First-principles data

We ran r²SCAN on N₃ScTi₂ [C2/m, #12] and found that its calculated density is 5.05 g/cm³, its formation energy with respect to competing phases is 8 meV/atom, its cohesive energy per atom is 6.64 eV atom⁻¹ and its density of states at the Fermi level is 0.36 per eV per atom.

We ran r2SCAN+rVV10 on Bi₂C₆In₃TaZr₆ [P3̄m1, #164] and found that its calculated density is 8.16 g/cm³, its formation energy with respect to competing phases is 34 meV/atom, its cohesive energy per atom is 6.48 eV atom⁻¹ and its density of states at the Fermi level is 0.29 per eV per atom.

When MgS [F-43m] is calculated with r2SCAN+rVV10, the calculated density is 2.08 g/cm³ and the cohesive energy per atom is 4.09 eV atom⁻¹. Measurements on MgS (Fm-3m) find a cohesive energy of 4 eV per atom (from formation heats). Measurements on MgS (cubic, Fm-3m) find a density of 2.68 g/cm³ (theoretical density).

When Al₂O₅Sn [Cmcm, #63] is calculated with r²SCAN, the calculated density is 4.79 g/cm³, the formation energy with respect to competing phases is 98 meV/atom and the cohesive energy per atom is 5.75 eV atom⁻¹.

When CsMo₃Te₃ [P6₃/m, #176] is calculated with r2SCAN+rVV10, the calculated density is 6.53 g/cm³, the formation energy with respect to competing phases is -48 meV/atom and the cohesive energy per atom is 4.36 eV atom⁻¹.

We ran r²SCAN on Zr₄O₆(OH)₄·H₂O [C2/c, #15] and found that its calculated density is 4.44 g/cm³, its formation energy with respect to competing phases is 40 meV/atom and its cohesive energy per atom is 5.79 eV atom⁻¹.

When KBa3Hf2TaO10 [P4/mmm] is calculated with r²SCAN, the calculated density is 7.43 g/cm³, the formation energy with respect to competing phases is 20 meV/atom and the cohesive energy per atom is 6.65 eV atom⁻¹.

When Hg₂SiTe₄ [I4̄, #82] is calculated with r2SCAN+rVV10, the calculated density is 6.96 g/cm³, the formation energy with respect to competing phases is -20 meV/atom and the cohesive energy per atom is 2.48 eV atom⁻¹.

When AgAlV [P4/nmm, #129] is calculated with r²SCAN, the calculated density is 6.79 g/cm³, the cohesive energy per atom is 3.88 eV atom⁻¹ and the density of states at the Fermi level is 0.41 per eV per atom.

When Zr2ON2 [P-3m1] is calculated with r²SCAN, the calculated density is 6.21 g/cm³, the formation energy with respect to competing phases is 117 meV/atom and the cohesive energy per atom is 7.04 eV atom⁻¹.

We ran r2SCAN+U on Ti2WO6 [P-31m] and found that its calculated density is 6.49 g/cm³ and its formation energy with respect to competing phases is 56 meV/atom.

We ran GGA-PBEsol on NbO₄Sc [C2/m, #12] and found that its calculated density is 4.12 g/cm³ and its formation energy with respect to competing phases is 13 meV/atom.

When Cu₂O₃Ti [C2/m, #12] is calculated with r²SCAN, the calculated density is 4.38 g/cm³, the formation energy with respect to competing phases is 83 meV/atom and the cohesive energy per atom is 5.34 eV atom⁻¹.

We ran r2SCAN+rVV10 on K2MgHg2S4 [Ibam] and found that its calculated density is 4.59 g/cm³, its formation energy with respect to competing phases is 3 meV/atom and its cohesive energy per atom is 2.94 eV atom⁻¹.

When BaCaSn [P4/nmm, #129] is calculated with r²SCAN, the calculated density is 4.20 g/cm³ and the cohesive energy per atom is 3.28 eV atom⁻¹.

We ran GGA-PBEsol on VPt4 [I4/m] and found that its calculated density is 19.01 g/cm³, its formation energy with respect to competing phases is 28 meV/atom and its density of states at the Fermi level is 1.21 per eV per atom.

When Hg₄N₁₀Zr₁₁ [P3̄m1, #164] is calculated with r²SCAN, the calculated density is 9.17 g/cm³, the formation energy with respect to competing phases is 24 meV/atom, the cohesive energy per atom is 6.06 eV atom⁻¹ and the density of states at the Fermi level is 0.33 per eV per atom.

When Nb₃Rh [P4/mmm, #123] is calculated with r²SCAN, the calculated density is 9.37 g/cm³, the formation energy with respect to competing phases is 99 meV/atom, the cohesive energy per atom is 6.40 eV atom⁻¹ and the density of states at the Fermi level is 0.74 per eV per atom.

When N₁₄Re₇Zr₂ [C222₁, #20] is calculated with r²SCAN, the calculated density is 10.52 g/cm³, the formation energy with respect to competing phases is -8 meV/atom, the cohesive energy per atom is 6.20 eV atom⁻¹ and the density of states at the Fermi level is 0.09 per eV per atom.

We ran r²SCAN on Ni4RuBe4Te [P4/nmm] and found that its calculated density is 7.02 g/cm³, its formation energy with respect to competing phases is 104 meV/atom, its cohesive energy per atom is 4.56 eV atom⁻¹ and its density of states at the Fermi level is 0.51 per eV per atom.

We ran r²SCAN on PtSnTe [Pca2₁, #29] and found that its calculated density is 10.45 g/cm³, its formation energy with respect to competing phases is -93 meV/atom and its cohesive energy per atom is 4.30 eV atom⁻¹.

When KCuZrTe3 [Cmcm] is calculated with r2SCAN+rVV10, the calculated density is 5.53 g/cm³, the formation energy with respect to competing phases is -31 meV/atom and the cohesive energy per atom is 4.04 eV atom⁻¹.

We ran r²SCAN on BeAs2O6 [P42/mnm] and found that its calculated density is 5.53 g/cm³, its formation energy with respect to competing phases is 81 meV/atom and its cohesive energy per atom is 4.50 eV atom⁻¹.

We ran r²SCAN on AgF₃Ni [Cmcm, #63] and found that its calculated density is 6.18 g/cm³, its formation energy with respect to competing phases is 6 meV/atom and its cohesive energy per atom is 3.84 eV atom⁻¹.

We ran r2SCAN+rVV10 on Li₂NiO₆Te [P3̄1c, #163] and found that its calculated density is 5.03 g/cm³, its formation energy with respect to competing phases is -36 meV/atom and its cohesive energy per atom is 4.31 eV atom⁻¹.

We ran r²SCAN on Ca₂MoO₄ [Pbca, #61] (without spin polarization) and found that its calculated density is 4.43 g/cm³, its cohesive energy per atom is 5.73 eV atom⁻¹ and its density of states at the Fermi level is 0.376 per eV per atom.

We ran r²SCAN on BaO₃Pt [Pm3̄m, #221] and found that its calculated density is 9.38 g/cm³, its formation energy with respect to competing phases is 220 meV/atom, its cohesive energy per atom is 4.77 eV atom⁻¹ and its density of states at the Fermi level is 0.58 per eV per atom.

When HfO₆SiSr₂ [Fm3̄m, #225] is calculated with r²SCAN, the calculated density is 6.85 g/cm³, the formation energy with respect to competing phases is 80 meV/atom and the cohesive energy per atom is 6.55 eV atom⁻¹.

When TlHf2GeTe2 [P63/mmc] is calculated with r2SCAN+rVV10, the calculated density is 9.27 g/cm³, the cohesive energy per atom is 4.81 eV atom⁻¹ and the density of states at the Fermi level is 0.375 per eV per atom.

We ran r2SCAN+rVV10 on Ni3B [Pnma] and found that its calculated density is 8.55 g/cm³, its cohesive energy per atom is 5.50 eV atom⁻¹ and its density of states at the Fermi level is 0.648 per eV per atom. Experimentally, it has a density of 8.19 g/cm³ (X-ray).

When NiSc₂Si₂ [C2/m, #12] is calculated with r²SCAN, the calculated density is 4.22 g/cm³, the formation energy with respect to competing phases is 3 meV/atom, the cohesive energy per atom is 5.30 eV atom⁻¹ and the density of states at the Fermi level is 0.42 per eV per atom.

We ran GGA-PBEsol on CdNZr₂ [P6₃/mmc, #194] and found that its calculated density is 7.51 g/cm³, its formation energy with respect to competing phases is -4 meV/atom and its density of states at the Fermi level is 0.41 per eV per atom.